Calculated properties

* β-Si3N4(0001) with 6.0 OH and 6.0 NH per nm², In atom (bonded to 3 C, and to O of the surface) of intact adsorbed InMe3, coverage 0.67 per nm²: PBEsol ΔSCF on r2SCAN+rVV10 geometries (remark: its lab check passed, but had no case like this; the surface is metastable, as it has a lower form; its calibration, in a metal, may not carry over) In 3d5/2 core-level binding energy (CLBE, from the surface's pre-adsorption vacuum level, aligned to one measured peak) 449.48 eV
* clean (110)-oriented InP surface, surface In atom (bonded to 3 P, and to Cl of the adsorbate; 0.3 Å below the adsorbate-free surface's top heavy atom) beside reacted Si2Cl6 (split into Cl5Si2 (on P) and Cl (on In)), surface coverage 0.68 nm⁻²: r2SCAN ΔSCF on r2SCAN+rVV10 geometries (remark: its lab check passed, but had no case like this; its calibration, in a metal, may not carry over; other products may be lower) In 3d5/2 core-level binding energy (CLBE, from the surface's pre-adsorption vacuum level, aligned to one measured peak) 449.29 eV